Simulation summary

Task: estimate the GGA-PBEsol result for ScCu$_3$AuSn intermetallic (R3m, no. 160) (remark: doubtful: the cell and its end members may not have kept one structure).
Answer: ScCu$_4$Sn–ScAu$_4$Sn mixing energy (F-43m endmembers as reference) -29.40 meV atom⁻¹